Calculated properties

When ZrMnCoGe [F$\bar{4}$3m, No. 216] is calculated with DFT (PBEsol), the longitudinal speed of sound in a polycrystal is 6.018 km/s, the transverse speed of sound in a polycrystal is 3.162 km/s and the elastic Debye temperature is 444.6 K.

We ran PET-MAD-S 1.6 (machine-learned potential) on BaSrAuBi [F$\bar{4}$3m, No. 216] and found that its longitudinal speed of sound in a polycrystal is 2.540 km/s, its transverse speed of sound in a polycrystal is 1.296 km/s and its elastic Debye temperature is 133.1 K.

When La$_{4}$O$_{4}$BrClI$_{2}$ [I4mm, No. 107] is calculated with DFT (PBEsol) (remark: doubtful: it relaxed to a cell whose proportions differ from the given one's by over 8%), the longitudinal speed of sound in a polycrystal is 3.371 km/s, the transverse speed of sound in a polycrystal is 2.043 km/s and the elastic Debye temperature is 237.4 K.

When ordered Al$_{0.75}$In$_{0.25}$N [P$\bar{4}$3m, No. 215] is calculated with DFT (PBEsol), the longitudinal speed of sound in a polycrystal is 8.306 km/s, the transverse speed of sound in a polycrystal is 4.619 km/s and the elastic Debye temperature is 676.9 K.

We ran DFT (PBEsol) on Ca$_{3}$PbF$_{8}$ [Pm$\bar{3}$m, No. 221] and found that its longitudinal speed of sound in a polycrystal is 5.304 km/s, its transverse speed of sound in a polycrystal is 2.751 km/s and its elastic Debye temperature is 377.9 K.

We ran DFT (PBEsol) on HgGaAlTe3Se [P1] and found that its longitudinal speed of sound in a polycrystal is 3.026 km/s, its transverse speed of sound in a polycrystal is 1.718 km/s and its elastic Debye temperature is 183.0 K.

We ran PET-OMat-S (machine-learned potential) on MgRh$_{2}$ [Fd$\bar{3}$m, No. 227] and found that its longitudinal speed of sound in a polycrystal is 5.541 km/s, its transverse speed of sound in a polycrystal is 2.857 km/s and its elastic Debye temperature is 376.6 K.

We ran DFT (PBEsol) on B$_{4}$P$_{2}$AsSb [Pmm2, No. 25] and found that its longitudinal speed of sound in a polycrystal is 8.179 km/s, its transverse speed of sound in a polycrystal is 5.212 km/s and its elastic Debye temperature is 716.4 K.